Computed values

r2SCAN-D4//ωB97X-D3(BJ) gives the gas-phase dissociative ionization e⁻ + Nb(NtBu)(NEt2)2 → Nb(NEt2)2⁺ (rearranged) + NtBu + 2 e⁻ (remark: not checked against measurements) a thermochemical threshold energy at 0 K of 10.61 eV.